DFT results

| Formula | Symmetry | Functional | Remark | Result |
|---|---|---|---|---|
| Ag2CdSiSe4 | Pmn21 | DFT-r2SCAN | - | directional harmonic mean hole mass ⟨1/mh*⟩⁻¹ 0.751 m₀; frequency of the highest optical mode at Γ in the computed cell 421.4 cm⁻¹ |
| MoRu2Al | P4/mmm, tetragonal | vdW-DF-C09 | doubtful: it includes the strain energy of another functional's geometry | formation enthalpy -0.3 eV per atom |